Calculations on Al5SiS4 (space group I4/m) (under 4 GPa) with PBEsol yield an average volume per atom of 16.1 Å³/atom.
With MACE-MPA-0 (machine-learned potential), we obtain for PdNi2Co (space group P4/mmm) a bulk modulus B of 199 GPa.